[r²SCAN with the coupling to phonons] scandium digermanide (space group Cmcm), spin-orbit: if heavy: r2SCAN electronic specific heat coefficient γ, including any spin-orbit correction = 3.91 mJ/(mol K²)
[r²SCAN with the coupling to phonons] Zr3ON3 (space group I-43m), spin-orbit: if heavy: r2SCAN electronic specific heat coefficient γ, including any spin-orbit correction = 4.70 mJ/(mol K²)
[r²SCAN with the coupling to phonons] Y3AlSi5 (space group P-62m), spin-orbit: if heavy: r2SCAN electronic specific heat coefficient γ, including any spin-orbit correction = 15.72 mJ/(mol K²)
[Eliashberg theory (on r²SCAN's linear response, with PBEsol's spin-orbit correction)] La3ThSi8 (space group P6/mmm): r2SCAN electronic specific heat coefficient γ, including any spin-orbit correction = 37.88 mJ/(mol K²), anisotropic Eliashberg T_c (r2SCAN, with any spin-orbit correction) = 12.2 K, total EPC strength = 1.05, superconducting critical temperature T_c from the isotropic Eliashberg equations = 12.4 K, spread of the SC gap Δ(k) over the FS (r2SCAN, incl. any SOC correction) = 26 %, clean-limit λ_L (r2SCAN, SOC-corrected where applicable) = 58 nm
[r²SCAN with the coupling to phonons] Ti2NbGaH (space group P4/mmm), spin-orbit: if heavy: r2SCAN electronic specific heat coefficient γ, including any spin-orbit correction = 23.54 mJ/(mol K²)
[r²SCAN with the coupling to phonons] Zr5Ni4P4 (space group I4/m): r2SCAN electronic specific heat coefficient γ, including any spin-orbit correction = 27.45 mJ/(mol K²)
[r²SCAN with the coupling to phonons] MgZn2-type ZrTc2, spin-orbit: if heavy: r2SCAN electronic specific heat coefficient γ, including any spin-orbit correction = 13.37 mJ/(mol K²)
[Eliashberg theory (on r²SCAN's linear response, with PBEsol's spin-orbit correction)] La3BiO (space group Pm-3m): r2SCAN electronic specific heat coefficient γ, including any spin-orbit correction = 26.86 mJ/(mol K²), anisotropic Eliashberg T_c (r2SCAN, with any spin-orbit correction) = 8.7 K, electron-phonon mass enhancement parameter λ at the r2SCAN level, after any spin-orbit coupling correction = 1.25, T_c from the isotropic Eliashberg equations using r2SCAN with any SOC correction applied = 8.5 K, spread of the SC gap Δ(k) over the FS (r2SCAN, incl. any SOC correction) = 21 %, clean-limit λ_L (r2SCAN, SOC-corrected where applicable) = 59 nm